Computed values

r2SCAN gives arsenic replacing selenium (site 2 of 3) in La<sub>3</sub>CuSiSe<sub>7</sub> in P6<sub>3</sub> (1 in every 14 substituted) an a of 10.79 Å, a unit-cell parameter c of 6.120 Å, a mean separation between the doped site and its nearest neighbour (NN) of 2.345 Å and an atomic volume change ΔΩ/Ω<sub>0</sub> of -0.025 %.
r2SCAN predicts that neutral hydrogen in an interstitial position in La<sub>5</sub>Pb<sub>3</sub>S in P6<sub>3</sub>/mcm (calculated in a cell of 36 atoms) has a maximum change in position of a host atom of 0.222 Å.
PBEsol gives Hg substituting for Au in Au2ZnAt4 in P-42m (1 in 8) a substitution energy of 0.07 eV.
vdW-DF-cx gives a neutral tantalum vacancy in a sheet of TaPdNiTe<sub>3</sub> (36-atom supercell, elemental reference states) (remark: doubtful: it includes the strain energy of another functional's geometry) a formation enthalpy of 3.09 eV.
HSEsol gives the (001) surface of Co4GaSe8 in F-43m (15.0 Å film) a calculated bandgap energy of 0.00 eV.
r2SCAN gives SrCaMg2Ag4 in Pmm2 a volume of 24.4 Å³/atom.
r2SCAN gives ZrTi2Pt2NiGe3 in Cm a formation energy per atom of -0.92 eV per atom.
LDA predicts that tantalum replacing titanium (14-fold site) in Ti<sub>6</sub>Ga<sub>2</sub>C in P-62m (1 in every 18 substituted) has an electronic DOS in a window of about ±0.4 eV centered on the Fermi energy of 0.886 states/eV per atom.
HSE06 gives a (110)-oriented surface of SrMg<sub>2</sub>Au in Cmcm (16.4 Å thick film) (remark: doubtful) an electronic DOS in a window of about ±0.2 eV centered on the Fermi energy of 0.569 states/eV per atom.
PET-OMat-S (machine-learned potential) gives a neutral Ni vacancy in Co2NiCuAl4 in P4/mmm (32-atom cell, from the pure elements) a formation enthalpy of 0.98 eV.
PET-MAD-S 1.6 (machine-learned potential) gives a neutral tellurium vacancy (site 1 of 4) in Pb<sub>4</sub>SnSeTe<sub>4</sub> in I4mm (30-atom supercell, elemental reference states) a formation enthalpy of 2.35 eV.
MGGAC gives a neutral calcium vacancy in Ca<sub>2</sub>ZnNSb in P4/mmm (calculated in a cell of 30 atoms) an electronic DOS in a window of about ±0.4 eV centered on the Fermi energy of 0.181 states/eV per atom.